Computed values

## F/Si(111) at +1% strain
DFT-PBEsol results
ΔE_graft: -0.813 eV per site